Computed values

transition-state theory on HSE06-D3(BJ)//r²SCAN+rVV10 predicts that the etch step (*O)3Si(CF3) + H2O(g) → (*O)3Si(OH) + CHF3(g) (H2O replacing CF3) on α-cristobalite SiO2(101) with 4.9 single silanols per nm² (1.63 nm² cell) (remark: r2SCAN+rVV10 missed its lab check on barriers; a higher saddle may lie on the way) has a log10 of the elementary-step rate per free surface site in s⁻¹ from the gas at p = 1 Torr and T = 25 °C of -17.7, a log10 of the elementary-step rate per free surface site in s⁻¹ from the gas at p = 1 Torr and T = 250 °C of -9.4, a log10 of the elementary-step rate per free surface site in s⁻¹ from the gas at p = 1 Torr and T = 600 °C of -4.8, a log₁₀[k(25 °C)/s⁻¹] for reaction from the adsorbed complex of -15.6, a log₁₀[k(250 °C)/s⁻¹] for reaction from the adsorbed complex of -4.0 and a log₁₀[k(600 °C)/s⁻¹] for reaction from the adsorbed complex of 2.2.
PBEsol on HSE06 geometries gives the model's 8 O atoms bonded to two Hf and one Si in the amorphous HfO2 in a stack of (110) silicon with HfO$_{2}$ over an interlayer of SiO$_{2}$ (remark: atoms' shifts narrowly missed their lab check; one small model of the interface; includes this model's interface dipole) an average initial-state O 1s core-level shift relative to the mean binding energy inside the amorphous SiO$_{2}$ on the top surface of the channel of 0.18 eV, a lowest O 1s binding energy shift in the initial-state approximation with respect to the average line position within the amorphous SiO$_{2}$ on top of the channel of -0.27 eV and a highest O 1s binding-energy shift in the initial-state approximation, referenced to the average inside the amorphous SiO$_{2}$ on top of the channel of 0.66 eV.
r²SCAN+rVV10 gives Ti-doped polar orthorhombic ZrO$_{2}$ (Pca2₁) with Ti on 6.25% of cation sites ((001) film, in-plane biaxial strain -3%, a single quasi-random Zr$_{30}$Ti$_{2}$O$_{64}$ configuration) a theoretical density of 6.203 g cm⁻³ and an effective polar-mode frequency of 325 1/cm.
HSE06-D3//r²SCAN+rVV10 gives Hf(OiPr)4 adsorbed on amorphous Al2O3 with 7.2 OH per nm² (undissociated, 0.45 molecules/nm²) (remark: not checked against measurements; one small patch, and a learned potential made the glass; counts from the monomer, though the vapour can be largely dimers; the surface is metastable, as it has a lower form) an adsorption energy E$_{ads}$ (negative = exothermic) of -2.65 eV.
ωB97M-V//ωB97X-D3(BJ) gives gaseous InClI (name: chloroiodoindium) (remark: not checked against measurements; probably a little low, as the bonds to iodine come out too short) an EA_vert of 2.65 eV and an anion VDE of 3.58 eV.
r2SCAN gives a Zn atom (bonded to 4 O; 3.94 Å from the defect) at an O vacancy holding one H (charge -1; as H on metal; the missing O was bonded to 1 In and 3 Zn; nearest metals In at 1.4 Å, Zn at 1.8 Å, Zn at 2.1 Å, Zn at 2.7 Å and Zn at 3.3 Å) in amorphous In-Zn-O with In:Zn = 1:3 (remark: not checked against measurements; a learned potential made the glass; it may ionize in a larger cell; metals trap two of the electrons, and in HSE06 such forms are almost never as stable as charge +1; without the cell's charged background, about 0.2 eV higher per unit of positive charge; with the core hole its sign may differ) an initial-state zinc 1s core-electron binding energy minus its mean value in the film without defects of -0.25 eV and an initial-state ΔBE(Zn 1s) vs. the same atom without the defect of 0.12 eV.
r²SCAN-D4//ωB97X-D3(BJ) predicts that the gas-phase abstraction Ni(tmeda)Cl2 + H → Ni(tmeda)Cl + HCl (tmeda: tetramethylethylenediamine) (remark: the same calculation in ωB97M-V missed its lab check on transition metals' reaction enthalpies) has a Δ$_{r}$H(298 K) of -61.3 kJ mol⁻¹.
transition-state theory on r²SCAN+rVV10 predicts that the reaction Hf(NMe2)4 → Hf(NMe2)3* + NMe2* (Hf(NMe2)4 = tetrakis(dimethylamido)hafnium) at a full inhibitor layer of (dimethylamino)trimethylsilane (bound by SiMe3(NMe2) → SiC5H14N* + ½ H2; 2.0 per nm²) on clean Co(0001) surface (1.47 nm² slab cell, gas phase at 10 Pa) (remark: not checked against measurements; a structure isn't fully relaxed; from a constrained structure, not a true saddle; the inhibitors move aside, over an unknown barrier; with estimated vibrations) has a log10(ν / s⁻¹) of the reaction out of the adsorbed state at 250 °C of 9.9 and a log10 of the rate constant from the adsorbed state in s⁻¹ at 250 °C of -13.1.
PBEsol predicts that antipolar orthorhombic (Pbca) HfO$_{2}$ doped with 6.25 cat.% Pb, charge-compensated by oxygen vacancies on 3.12% of the O sites (unstressed, disorder represented by a single Hf$_{30}$Pb$_{2}$O$_{62}$ quasirandom cell) (remark: not checked against measurements) has a shortest pseudocubic lattice parameter of 4.978 Å, a length of the middle pseudocubic axis of 5.088 Å and a largest of the three pseudocubic cell lengths of 5.244 Å.
transition-state theory on optB88-vdW//r²SCAN+rVV10 predicts that the reaction O-H* + HfCp(NMe2)3 → O-Hf(C5H5)(NMe2)2* + HNMe2 (HfCp(NMe2)3 = (cyclopentadienyl)tris(dimethylamido)hafnium) at a full inhibitor layer of iodoethane (bound by EtI → C2H5* + I*; 1.7 per nm²) on a-HfO$_{2}$ (6.7 OH/nm²) (1.19 nm² slab cell, gas phase at 10 Pa) (remark: not checked against measurements; from a constrained structure, not a true saddle; one patch of a glass that a learned potential made; with estimated vibrations) has an Arrhenius activation energy E$_{a}$ with the adsorbed state as initial state, T = 250 °C of 0.75 eV, a log10 of the rate constant from the adsorbed state in s⁻¹ at 250 °C of 0.9 and a log10 of the reactive sticking probability at 250 °C of -7.0.
rev-vdW-DF2//r²SCAN+rVV10 gives the etch step H2O2(g) → H2O (near the surface, with no covalent bond to it) + O (on the site's own Si and its neighbour Ge), with the surface's Si-Ge (the named bond) parted (the first reaction of H2O2 near the Si-Ge dimer bond of (*Ge)(*GeH)(*Si)SiH) on Si$_{0.5}$Ge$_{0.5}$(100)-(2×1) surface, each dimer atom capped by one H (Si site, starting bonds (Å): H 1.49, Si 2.36, Ge 2.40, Ge 2.45, cell 1.22 nm²) (remark: not checked against measurements; one random arrangement of the alloy) a binding energy of the reactant on the surface before reaction (negative if bound) of -0.23 eV and an E(product) − E(separated reactants) of -4.50 eV.
r2SCAN gives an O atom (bonded to 1 In and 3 Zn; 3.23 Å from the defect) at an O vacancy holding two H (charge 0; as two H on metals; the missing O was bonded to 2 In and 1 Ga; nearest metals Ga at 1.8 Å, In at 2.1 Å, Zn at 3.0 Å, In at 3.2 Å and Zn at 3.4 Å) in amorphous mixed oxide of indium, gallium and zinc in the atomic proportions 5:1:6 (remark: such values missed their lab check; a learned potential made the glass; includes a lasting rearrangement of the glass) a ¹⁷O quadrupole coupling constant (C_Q) of -1.80 MHz and an asymmetry η$_{Q}$ of the quadrupole coupling tensor of 0.24.
transition-state theory on r²SCAN+rVV10 predicts that the reaction [C5H9O2]* + Ru(tmm)(CO)3 → [C5H9O2]Ru(tmm)(CO)2* + CO (Ru(tmm)(CO)3 = tricarbonyl(trimethylenemethane)ruthenium) at a full inhibitor layer of pivalic acid (bound by tBuCOOH → C5H9O2* + ½ H2; 3.9 per nm²), less one molecule per cell, on clean (100)-oriented TiN surface (1.78 nm² slab cell, gas phase at 10 Pa) (remark: not checked against measurements; from a constrained structure, not a true saddle; the final products' energy is unknown; with estimated vibrations) has a log10 of the site-normalised net rate (s⁻¹) at 150 °C, parallel reactions not considered of -64.4, a log10 of the site-normalised net rate (s⁻¹) at 250 °C, parallel reactions not considered of -52.5 and a log10 of the site-normalised net rate (s⁻¹) at 350 °C, parallel reactions not considered of -44.4.
rev-vdW-DF2 gives single-atom Si adsorbate on the mixed Al+Sc termination of Al$_{3}$Sc(111) a d$_{min}$(Si–Al), adsorbate Si to surface Al of 2.45 Å.
r²SCAN + Boltzmann transport with a constant relaxation time gives CsCl-type NiAl (structure optimized with r2SCAN) (remark: this method missed its lab check on Hall coefficients for a constant mean free path) a normal Hall coefficient at 295 K (low field, negative for n-type conduction) of 0.414 ×10⁻¹⁰ m³/C.
r2SCAN predicts that an yttrium-on-zirconium substitution (YZr) in HfZrO$_{4}$ (P$\bar{1}$) (ordered phase of the alloy) has a Q$_{Bader}$(Y), q = +1 of 2.23 e and a Q$_{Bader}$(Y), q = -1 of 2.23 e.
r²SCAN-D4//PBE0-D3(BJ) predicts that the gas-phase reaction Mo(thd)3 + H2 → MoH(thd)2 + Hthd (thd: 2,2,6,6-tetramethyl-3,5-heptanedionato) (remark: not checked against measurements) has a ΔH$_{rxn}$ at 298 K of 208.4 kJ mol⁻¹.
ωB97M-V//ωB97X-D3(BJ) predicts that the gas-phase ion-pair formation e⁻ + W(NMe2) → W⁺ + NMe2⁻ + e⁻ (remark: not checked against measurements) has a 0 K thermochemical threshold energy of 10.70 eV.
r²SCAN+rVV10 predicts that WOCl$_{4}$ on O-precovered Ru(0001) (quarter monolayer, hcp hollows, 2×2 periodicity) (undissociated, 0.99 molecules/nm²) (remark: at best metastable, as a reacted form is lower in r2SCAN+rVV10) has an adsorbate net charge from Bader analysis of -0.52 e and a ΔΦ$_{ads}$ of 0.58 eV.
ωB97M-V//r²SCAN+rVV10 gives an inhibitor layer of octylphosphonic acid (bound by OctPO3H2 + NH2* → PC8H18O3* + NH3) on a-Si$_{3}$N$_{4}$ slab terminated by NH$_{2}$ (4.3 nm⁻²) and NH (4.3 nm⁻²) (surface cell area 1.16 nm²) (remark: r2SCAN+rVV10 missed its lab check on layers' densities and losses; one patch of a glass that a learned potential made; the slab has a lower form) a differential adsorption reaction energy per molecule, 0 → 0.9 molecules/nm² (negative = exothermic) of -1.92 eV, a differential adsorption reaction energy per molecule, 0.9 → 1.7 molecules/nm² (negative = exothermic) of -2.34 eV, a differential adsorption reaction energy per molecule, 1.7 → 2.6 molecules/nm² (negative = exothermic) of -1.82 eV, a differential adsorption reaction energy per molecule, 2.6 → 3.4 molecules/nm² (negative = exothermic) of -1.13 eV and a differential adsorption reaction energy per molecule, 3.4 → 4.3 molecules/nm² (negative = exothermic) of -1.85 eV.
r²SCAN+rVV10 with PBEsol's Born charges and ε∞ gives perovskite SrTiO3 with 1 La for Sr and 1 Al for Ti in 4 formula units (lowest arrangement found, (001) film at -3% biaxial strain, space group P2, pseudocubic axes a ≤ b, single domain at 0 K and fixed strain) (remark: this method missed its lab check; for one orientation of the dopants; omits the quantum motion that keeps real SrTiO3 non-polar) an out-of-plane dielectric constant between fields of ±1 MV/cm of 102, an induced out-of-plane polarisation at a field of 1 MV/cm, in the stiffer sense of 8.72 μC/cm2 and an ESD (1 MV/cm, field normal to film, stiffer sense) of 4.00 J/cm³.
r²SCAN with HSE06 band edges gives a cobalt-on-aluminum substitution (CoAl) in ScAl$_{7}$N$_{8}$ (Cm) (ordered alloy, substitution at a 2a site surrounded by 4 nitrogen atoms on average 1.91 Å away, grown to best favour this substitution, with cobalt and aluminum chemical potentials of 0 and -2.23 eV referenced to the pure elements) (remark: the host itself is unstable; the chemical potentials are unsure; the defect may not keep this charge in a larger cell; an unsure finite-size correction; not checked against measurements) a charge-state +4 formation energy (E$_{F}$ at the VB maximum) of 1.30 eV and a charge-state +3 formation energy (E$_{F}$ at the VB maximum) of 0.56 eV.
B2GP-PLYP-D3(BJ)//ωB97X-D3(BJ) predicts that the gas-phase dissociation GeHEt3 → GeHEt2 + C2H5 (remark: not checked against measurements) has a ΔE$_{diss}$(0 K) of 3.21 eV.
r²SCAN+rVV10//rev-vdW-DF2 predicts that the reaction SiI* → I* + Si* on Si-terminated MnP-type RhSi(011) (axes b < a < c) (remark: the same calculation in rev-vdW-DF2 missed its lab check) has a forward barrier E$_{a}$,fwd, referenced to the adsorbed reactant of 0.17 eV.
rev-vdW-DF2//r²SCAN+rVV10 gives the reaction CH3* + H* → CH4(g) (recombinative desorption) at two neighbouring top atoms (Ga-CH3 and Ga-H) on otherwise H-terminated GaN(0001) under −1.5% in-plane strain (three out of four top-layer atoms carry H, 1.02 nm² simulation cell) (remark: r2SCAN+rVV10 missed its lab check on barriers) an E$_{a}$ of 2.32 eV and a ΔE‡_rev (adsorbed products) of 0.53 eV.
ωB97M-V//ωB97X-D3(BJ) predicts that the gas-phase dissociation SiCp⁻ (rearranged) → Si + Cp⁻ (remark: not checked against measurements; a ground state's spin is unsure) has a fragmentation energy at 0 K of 1.97 eV.
rev-vdW-DF2 gives atomic W on a single PtSe$_{2}$ sheet (1T polytype, isolated adatom) (any adsorbate–surface reaction included) (remark: the same calculation in r2SCAN+rVV10 missed its lab check; includes a reaction with the surface) an atomic binding energy to the surface, referenced to the atom in vacuum (positive if bound) of 7.06 eV.
ωB97M-V//ωB97X-D3(BJ) predicts that the gas-phase dissociation MgCl(OiPr) → Mg(OiPr) + Cl (remark: not checked against measurements) has a ΔE$_{diss}$(0 K) of 4.87 eV.
r²SCAN+rVV10 predicts that the etch step *ReF + *F → ReF2(g) (the Re is an adatom, and takes F from the terrace) on Re(0001) with 3.8×10¹⁴ cm⁻² F adsorbed on the terrace (1.05 nm² supercell) has a ΔZPE of the barrier of -0.02 eV.
PBEsol on r²SCAN geometries predicts that P on Ta's site in amorphous Ta2N (mean over sites) (remark: not checked against measurements; a learned potential made the glass) has a substitutional formation energy referenced to bulk P and bulk Ta of 0.96 eV.
r²SCAN + T-matrix gives Be on Ga's site in zinc-blende GaAs (F-43m) (charge -1) (remark: not checked against measurements; the defect's scattering is probably a little low; a weak resonance can come from the cell's size) a resonance frequency for phonon scattering of 3.6 THz.
rev-vdW-DF2 predicts that a layer of I* adatoms on Si-terminated HfSi(210) (axis convention b < c < a) (supercell area of 1.07 nm²) (remark: not checked against measurements; at best metastable in rev-vdW-DF2) has a ΔE$_{f}$ per adsorbate at 8.4 nm^-2 vs. I2(g), mean of -1.23 eV.